Calculated properties

Calculations on LaCuAuGe2 in I-4m2 with vdW-DF3-opt1 yield a computed band-gap energy of 0.00 eV.